## (0001) NZr2 surface (P-3m1)
r2SCAN results
surface energy γ: 1.93 J/m²

## (11-1) Al18CoMn8Ni9 surface (C2/m)
r2SCAN results
surface energy γ: 1.64 J/m²

## (100) O5Ru2 surface (C2/c)
r2SCAN results
workfunction: 6.72 eV

## Ge4Hf3Sc2 (Pnma)
r2SCAN+rVV10 results
average surface energy of the equilibrium crystal shape: 1.77 J/m²
dominant facet family's share of the equilibrium crystal shape (ECS) area: 23.4 %
flatness of the crystal's equilibrium form: 1.05
elongation of the Wulff shape: 1.01
equilibrium morphology sphericity: 0.95
energy of formation for a particle 5 nanometres in size: -0.584 eV/atom

## ZnBe3Se4 (P-43m), Na on Zn's site
r2SCAN, against HSE06's band edges results
acceptor transition level relative to the valence band maximum: 0.73 eV
trap depth of the deepest defect level, relative to the nearest band edge: 0.73 eV

## Bi17O36RhY6 (P1)
HSE06 results
computed minimum direct energy gap: 2.37 eV

## Tb2FeRuSi2 (P-4m2)
r2SCAN+rVV10 results
remark: 4f moments left out
net magnetic moment μ: 0.02 μB/atom

## Rb3CrNb4(PO4)8 (P1)
HSE06 results
computed bandgap energy: 1.29 eV